When AuSb$_{4}$Y$_{2}$ [P$\bar{4}$m2, no. 115] is calculated with r2SCAN+rVV10, the elastic stiffness C11 is 117 GPa, the elastic stiffness C12 is 63.1 GPa, the elastic stiffness C13 is 54.6 GPa, the elastic stiffness C33 is 98.6 GPa, the elastic stiffness C44 is 31.7 GPa and the elastic stiffness C66 is 46.4 GPa.
We ran DFT-r2SCAN on GaNb$_{2}$Ta [P4/mmm, no. 123] and found that its elastic stiffness C11 is 284 GPa, its elastic stiffness C12 is 151 GPa, its elastic stiffness C13 is 120 GPa, its elastic stiffness C33 is 297 GPa, its elastic stiffness C44 is 77.1 GPa and its elastic stiffness C66 is 108 GPa.
When Sr2PtRhN2 [Pmmm] is calculated with DFT-r2SCAN, the elastic stiffness C11 is 313 GPa, the elastic stiffness C12 is 57.5 GPa, the elastic stiffness C13 is 44.2 GPa, the elastic stiffness C22 is 323 GPa, the elastic stiffness C23 is 54.0 GPa and the elastic stiffness C33 is 123 GPa.
We ran DFT-r2SCAN on FeLa$_{2}$NiSi$_{4}$ [Amm2, no. 38] and found that its elastic stiffness C11 is 191 GPa, its elastic stiffness C12 is 63.4 GPa, its elastic stiffness C13 is 72.2 GPa, its elastic stiffness C22 is 178 GPa, its elastic stiffness C23 is 66.8 GPa and its elastic stiffness C33 is 166 GPa.
When CNV$_{4}$ [P2$_{1}$/c, no. 14] is calculated with DFT-r2SCAN, the elastic stiffness C44 is 173 GPa, the elastic stiffness C55 is 130 GPa, the elastic stiffness C66 is 123 GPa, the elastic stiffness C15 is 0.6 GPa, the elastic stiffness C25 is -0.3 GPa and the elastic stiffness C35 is -0.1 GPa.
We ran DFT-r2SCAN on MgRhSi$_{2}$Y [C2/m, no. 12] and found that its elastic stiffness C46 is -1.7 GPa.
When C$_{9}$H$_{12}$O$_{8}$Zn [P$\bar{1}$, no. 2] is calculated with r2SCAN+rVV10, the elastic stiffness C11 is 26.1 GPa, the elastic stiffness C12 is 15.9 GPa, the elastic stiffness C13 is 18.5 GPa, the elastic stiffness C22 is 22.9 GPa, the elastic stiffness C23 is 24.1 GPa and the elastic stiffness C33 is 72.8 GPa.
We ran r2SCAN+U+rVV10 on Cl$_{4}$NaV [C2/c, no. 15] and found that its elastic stiffness C11 is 31.3 GPa, its elastic stiffness C12 is 22.0 GPa, its elastic stiffness C13 is 13.0 GPa, its elastic stiffness C22 is 46.0 GPa, its elastic stiffness C23 is 10.1 GPa and its elastic stiffness C33 is 33.0 GPa.
When Au$_{2}$CuInO$_{6}$ [C2/c, no. 15] is calculated with r2SCAN+rVV10, the elastic stiffness C44 is 14.4 GPa, the elastic stiffness C55 is 32.0 GPa, the elastic stiffness C66 is 67.0 GPa, the elastic stiffness C15 is 12.4 GPa, the elastic stiffness C25 is 7.0 GPa and the elastic stiffness C35 is 3.4 GPa.
When Pt2PdGe [C2/m] is calculated with DFT-r2SCAN, the elastic stiffness C46 is 14.5 GPa.
When Fe$_{3}$MgO$_{12}$P$_{3}$ [P1, no. 1] is calculated with r2SCAN+U, the elastic stiffness C45 is -2.9 GPa, the elastic stiffness C46 is 3.6 GPa and the elastic stiffness C56 is 6.3 GPa.
We ran DFT-r2SCAN on Au$_{3}$CuMg$_{4}$ [R$\bar{3}$m, no. 166] and found that its elastic stiffness C11 is 153 GPa, its elastic stiffness C12 is 64.9 GPa, its elastic stiffness C13 is 48.5 GPa, its elastic stiffness C33 is 163 GPa, its elastic stiffness C44 is 28.8 GPa and its elastic stiffness C14 is -23.1 GPa.